Eu3(BO3)2 (#15), at 300 kelvin by r2SCAN => force from third-order IFCs as % of that from second-order IFCs at classical thermal displacements 15, four-phonon scattering as a percentage of all scattering of heat-carrying phonons 9, tunnelling contribution as a percentage of thermal conductivity 10
BaFe2(PO4)2 (#1), at 600 kelvin by r²SCAN+U => force from third-order IFCs as % of that from second-order IFCs at classical thermal displacements 20, four-phonon scattering as a percentage of all scattering of heat-carrying phonons 15, tunnelling contribution as a percentage of thermal conductivity 26
PtGe2Te2S2 (C2/m), at 300 K by r²SCAN+rVV10 => force from third-order IFCs as % of that from second-order IFCs at classical thermal displacements 16, four-phonon scattering as a percentage of all scattering of heat-carrying phonons 6, tunnelling contribution as a percentage of thermal conductivity 1
La2HfO5 (Pnma), at 600 K by r2SCAN => force from third-order IFCs as % of that from second-order IFCs at classical thermal displacements 20, four-phonon scattering as a percentage of all scattering of heat-carrying phonons 8, tunnelling contribution as a percentage of thermal conductivity 20
Mg3ZnO4 (R-3m), at 600 K by r2SCAN => force from third-order IFCs as % of that from second-order IFCs at classical thermal displacements 20, four-phonon scattering as a percentage of all scattering of heat-carrying phonons 18, tunnelling contribution as a percentage of thermal conductivity 13
Ge3TeSe2 (#156), at 300 kelvin by r²SCAN+rVV10 => force from third-order IFCs as % of that from second-order IFCs at classical thermal displacements 21, four-phonon scattering as a percentage of all scattering of heat-carrying phonons 10, tunnelling contribution as a percentage of thermal conductivity 10
TlV3O8 (#11), at 300 kelvin by r2SCAN => force from third-order IFCs as % of that from second-order IFCs at classical thermal displacements 15, four-phonon scattering as a percentage of all scattering of heat-carrying phonons 13, tunnelling contribution as a percentage of thermal conductivity 29
YPaS4 (#12), at 600 kelvin by r²SCAN+rVV10 => force from third-order IFCs as % of that from second-order IFCs at classical thermal displacements 25, four-phonon scattering as a percentage of all scattering of heat-carrying phonons 19, tunnelling contribution as a percentage of thermal conductivity 3
ZnCo2Te4 (Fd-3m), at 600 K by r2SCAN => force from third-order IFCs as % of that from second-order IFCs at classical thermal displacements 23, four-phonon scattering as a percentage of all scattering of heat-carrying phonons 8, tunnelling contribution as a percentage of thermal conductivity 4
Ba2SiSe4 (P21/m), at 300 K by r²SCAN+rVV10 => force from third-order IFCs as % of that from second-order IFCs at classical thermal displacements 19, four-phonon scattering as a percentage of all scattering of heat-carrying phonons 14, tunnelling contribution as a percentage of thermal conductivity 14
Ba4Te3Se (#65), at 300 kelvin by r²SCAN+rVV10 => force from third-order IFCs as % of that from second-order IFCs at classical thermal displacements 20, four-phonon scattering as a percentage of all scattering of heat-carrying phonons 15, tunnelling contribution as a percentage of thermal conductivity 3
CaAl4Te7 (#31), at 600 kelvin by r²SCAN+rVV10 => force from third-order IFCs as % of that from second-order IFCs at classical thermal displacements 27, four-phonon scattering as a percentage of all scattering of heat-carrying phonons 15, tunnelling contribution as a percentage of thermal conductivity 18
ZnIn2SeS3 (#1), at 300 kelvin by r²SCAN+rVV10 => force from third-order IFCs as % of that from second-order IFCs at classical thermal displacements 19, four-phonon scattering as a percentage of all scattering of heat-carrying phonons 9, tunnelling contribution as a percentage of thermal conductivity 1
AlSiP (#156), at 600 kelvin by r2SCAN => force from third-order IFCs as % of that from second-order IFCs at classical thermal displacements 21, four-phonon scattering as a percentage of all scattering of heat-carrying phonons 15, tunnelling contribution as a percentage of thermal conductivity 1
Zn2SnSiAs4 (I-42m), at 600 K by r2SCAN => force from third-order IFCs as % of that from second-order IFCs at classical thermal displacements 24, four-phonon scattering as a percentage of all scattering of heat-carrying phonons 18, tunnelling contribution as a percentage of thermal conductivity 2
GdV(PO4)2 (#5), at 300 kelvin by r²SCAN+U => force from third-order IFCs as % of that from second-order IFCs at classical thermal displacements 13, four-phonon scattering as a percentage of all scattering of heat-carrying phonons 7, tunnelling contribution as a percentage of thermal conductivity 9